Calculated properties

compound	space group	case	method	defect formation energy [eV]
rubidium potassium holmium fluoride (Rb₂KHoF₆)	P2₁/c, No. 14	Va_K⁰ center, K-rich growth conditions	DFT (r2SCAN)	7.49
gadolinium yttrium oxide (Gd₁₁Y₅O₂₄)	C2, No. 5	Va_O⁰ center, Wyckoff position 4c at (0.1, 0.35, 0.99), O-rich limit	DFT (r2SCAN)	6.85